First-principles data

h-BN (space group P63/mmc), vacancy of B, at the measured lattice, charge -2, spin 1/2, about Cs symmetry, nucleus: N with 3 B at 1.43 to 1.47 Å, 2.47 Å from the atom with the most spin, mean of 2 alike by r²SCAN on HSE06 geometries (remark: in a test radical the isotropic part was over 25% off the all-electron value) → a_iso(¹⁴N) 8.23 MHz, axial part b of the ¹⁴N hyperfine interaction (A∥ = a_iso + 2b) 1.31 MHz
hydroxylated m-HfO₂(1̄11) with terminal and bridging OH coverages of 2.3 and 2.3 nm⁻², intact adsorbed tricarbonyl(1,3-cyclohexadiene)ruthenium, adsorbate coverage of 0.76 per nm² by r²SCAN on r²SCAN+rVV10 geometries → change in vacuum level on adsorption (after minus before) -0.66 eV
dissociative electron attachment to gas-phase La(SiH₃)Cl₂ yielding La(SiH₃)Cl⁻ + Cl by B2GP-PLYP-D3(BJ)//ωB97X-D3(BJ) (remark: not checked against measurements) → thermochemical reaction threshold ΔE(0 K) 3.93 eV
gaseous GeHI, name: iodogermylene by ωB97M-V//ωB97X-D3(BJ) → cation relaxation energy (E_relaxed − E_neutral geometry) -0.14 eV, E(anion//anion) − E(anion//neutral) -0.18 eV
the aqueous oxidation of the Si-H bond of Si(SiH3)3-H (a cluster model of silicon) by HOCl, 3 further explicit waters, etchant at 1 mol/L, one-step oxidation by ωB97M-V/SMD//B3LYP-D4 (remark: this method missed its lab check) → Gibbs free energy of association of the separated reactants into the reactant complex at 25 °C 28.2 kJ mol⁻¹, Gibbs energy of the transition state relative to the separated reactants (Si-O forms, H-O forms, Si-H breaks, O-Cl breaks and 2 H transfers, 25 °C) 146.9 kJ/mol, G_rel of the product complex (25 °C, reference: infinitely separated reactants) -311.1 kJ mol⁻¹
*SiI₃ → *SiI₂ + *I over Cu(111) by RPBE//rev-vdW-DF2 (remark: not checked against measurements) → reaction energy for separately adsorbed reactants and products -0.50 eV
glassy In₂O₃, In atom (bonded to 5 O; 3.04 Å from the defect) at an O vacancy (charge 0; the missing O was bonded to 3 In; nearest metals In at 1.5 Å, In at 1.8 Å, In at 3.0 Å, In at 3.6 Å and In at 3.7 Å) by DFT-r2SCAN (remark: not checked against measurements; a learned potential made the glass; with the core hole its sign may differ) → In 1s XPS binding energy shift (initial-state approximation) referenced to the mean of all In sites in the defect-free film 0.20 eV, initial-state In 1s core-level binding energy shift relative to the same atom in the defect-free structure 0.38 eV
reactant complex of the gas-phase reaction Al(CH3CH(CH3)O)(CH3)2 + B(OH)(OSiH3)2 → Al(OB(OSiH3)2)(CH3)2 + CH3CH(CH3)OH, singlet; second reactant: a molecular model of boron's hydroxyl; surface modeled: silica by PW6B95-D3(BJ)//ωB97X-D3(BJ) (remark: not checked against measurements) → relative enthalpy at 298 K (vs. separated reactants) -120.8 kJ mol⁻¹
Rh(211) with adsorbed CCHCHCC by rev-vdW-DF2 (remark: this method missed its lab check) → formation energy (reference species: CH₄(g), H₂(g)) 4.92 eV
titanium disilicide (space group Fddd, No. 70), 0.2 at.% Ti-rich, lattice parameters ordered a < b < c by RPBE + transition-state theory with r²SCAN vibrations (remark: the same calculation in r2SCAN missed its lab check on diffusion in compounds; leaves out a mechanism that could be faster; a lower path may exist) → diffusion activation energy Q of Ti along [010] for net transport, not tracer diffusion, at 300 °C 3.24 eV, log₁₀(Db / cm² s⁻¹) for net Ti transport at 100 °C (non-tracer) -44.8, log₁₀(Db / cm² s⁻¹) for net Ti transport at 300 °C (non-tracer) -29.6, log₁₀(Db / cm² s⁻¹) for net Ti transport at 400 °C (non-tracer) -25.3
amorphous SiO2 with 4.1 OH per nm², band of the bend of OH bonded to Si (mixed with the rock of CH3 bonded to N; the highest in wavenumber of 3 such; one mode per cell) at the reacting site before the step O-H* + O-SiMe2(NMe2)* → (O)2SiMe2* + HNMe2 (earlier: SiMe2(NMe2)2 binds at O-H and loses NMe2 as HNMe2), 1.5 nm² cell by rev-vdW-DF2 (remark: not checked against measurements; one small patch, and a learned potential made the glass) → IIR per cell (E ⊥ surface) 4.8 km/mol
interstitial hydrogen in amorphous indium gallium oxide (In:Ga = 3:1), site-averaged value by HSE06 (relaxed in HSE06) (remark: a learned potential made the glass; not checked against measurements) → lowest barrier for a single proton hop to another O in the +1 charge state 0.56 eV